Simulation summary

Ba₂Pt₃O₈ (space group C2/m), compare: mixture
functional: RPBE
V_RPBE: 16.20 Å3/atom
RPBE formation energy: -1.150 eV atom⁻¹

TlCoCl3 (space group P63/mmc)
functional: r2SCAN+U
density ρ: 4.96 g/cm3
energy relative to competing phases: 14 meV atom⁻¹